DFT results

1. magnesium cadmium zinc telluride (Mg2CdZnTe4) in Cm, #8, ε = +1.5% along [010], all other strain components zero: DFT-PBEsol static dielectric constant 10
2. lithium yttrium gallium telluride (Li2YGaTe4) in I-4, #82: DFT (r2SCAN) static dielectric constant 8
3. potassium gold sulfide (KAu3S2) in P-3m1, #164: DFT-PBEsol static dielectric constant 13
4. indium scandium aluminum nitride (InScAl3N5) in R3m, #160, ε = +2.4% along [0001], all other strain components zero: DFT-PBEsol static dielectric constant 11
5. ZnSiF6 in R-3, #148: DFT-PBEsol static dielectric constant 6
6. MgAgAs-type PtTiGe, uniaxially strained by -0.75% along [110]: DFT-PBEsol static dielectric constant 24
7. Cs4RbCuO2Te in P4/mmm, on the lattice of Cs4RbCuO2Se: DFT-PBEsol (remark: doubtful) static dielectric constant 10
8. AcSeCl in F-43m, #216: DFT (r2SCAN) static dielectric constant 12